{"formula": "BiSbSeTe₂", "case": "2D sheet", "xc": "HSE", "remark": "doubtful", "electron affinity χ [eV]": 4.0}